{"formula": "amorphous InGaZnO4 (cooled at 3 K/ps)", "case": "In atom (bonded to 4 O at 2.06 to 2.13 Å), defect-free, quenched sample 1", "xc": "r2SCAN with semicore states", "remark": "such values missed their lab check, which had only other elements; a learned potential made the glass; the sign means little, as η is near 1", "QCC C_Q for In-115 [MHz]": -214}